- I₂La₂Te (R3̄m, no. 166): rev-vdW-DF2 volumetric mass density 5.73 g/cm3, signed distance to the hull of all other phases (positive above) -1 meV atom⁻¹, density of states at the Fermi level 0.56 per eV per atom
- H₄Hg₂Zr₃ (I4/mmm, no. 139): r²SCAN+rVV10 V/N 13.1 Å³ per atom
- Li2NiF4 (Cmmm): r²SCAN formation energy -2.73 eV atom⁻¹
- La₂Te₃Th(110) surface (I4/mmm, no. 139): r²SCAN+rVV10 WF 2.87 eV
- BiCl₃ (P1̄, no. 2): HSE06+D3 computed direct band gap 4.26 eV, volumetric mass density 4.66 g/cm3, signed distance to the hull of all other phases (positive above) 19 meV atom⁻¹; vs measured: BiCl3 (Pna21): density 4.75 g/cm³ (given as specific gravity)
- TlSbSe2 (C2/m): r²SCAN+rVV10 net magnetic moment μ 0.00 μB per atom
- Cs₆O₅Zn₂ (Cm, no. 8): r²SCAN volumetric mass density 5.00 g/cm3, signed distance to the hull of all other phases (positive above) 12 meV atom⁻¹, cohesive energy 3.00 eV atom⁻¹
- Al₃InAsSb₃-on-Ga₃InSb₄ stack (Ga₃InSb₄ strain −2.2%, cation-first sequence): PBEsol abs(ε_barrier) 0.875 %